Calculated properties

Crystal	Space group	Functional	Elastic constant C46 [GPa]
C10H10Ag3N3O12S2	Pc	r²SCAN+rVV10	0.4